Computed values

## GaAlNP (P3m1), neutral N interstitial, 36-atom cell, from the pure elements
SevenNet-l3i5 (machine-learned potential) results
ΔEf: -0.70 eV

## defect chalcopyrite ZnAl₂Se₄, Zn_Al (q = 0) defect (site 2 of 2), 35-site supercell, all Δμ = 0 relative to the elemental phases
PET-OMat-S (machine-learned potential) results
ΔEf: 1.26 eV

## InAlSb₂ (P4̄m2, #115), In_Sb (q = 0) defect, 32-site supercell, all Δμ = 0 relative to the elemental phases
LDA results
remark: doubtful: it includes the strain energy of another functional's geometry
ΔEf: 1.81 eV

## Mg2BiSb3O12 (Cmm2), neutral O vacancy (site 2 of 6), 36-atom cell, from the pure elements
r2SCAN+D3(BJ)-ATM results
ΔEf: 4.08 eV

## Sn3PtSe8 (P2/m), neutral Se vacancy (site 3 of 4), 24-atom cell, from the pure elements
PET-MAD-S 1.6 (machine-learned potential) results
remark: doubtful: it includes the strain energy of another functional's geometry
ΔEf: 1.57 eV

## TiAl3 (C2/m), neutral Ti vacancy, 24-atom cell, Ti-rich
SCAN results
remark: doubtful: it includes the strain energy of another functional's geometry
ΔEf: 2.32 eV

## fcc Ru, Ruᵢ (q = 0) defect, 36-site supercell, all Δμ = 0 relative to the elemental phases
PET-OMAD-S (machine-learned potential) results
ΔEf: 6.77 eV

## NbW2MoS8 (P-6m2), neutral S-on-W antisite, 36-atom cell, from the pure elements
vdW-DF results
remark: doubtful: it includes the strain energy of another functional's geometry
ΔEf: 6.15 eV